First-principles data

Pr4PdO7 (C2/m); hybrid DFT (HSE06) (remark: 4f levels left out); calculated Eg^dir: 2.54 eV
Zn2GeO4 (R-3); DFT (r2SCAN); calculated Eg^dir: 2.73 eV; vs lab value: band gap 4.68 eV